We ran HSE06 hybrid DFT on tetragonal V2ZnO4 (I4_1/amd, #141) and found that its net magnetization is 0.00 μB per atom. We ran HSE06 hybrid DFT on triclinic CdMgGe2As4 (P1, #1) and found that its formation energy per atom is -0.25 eV/atom.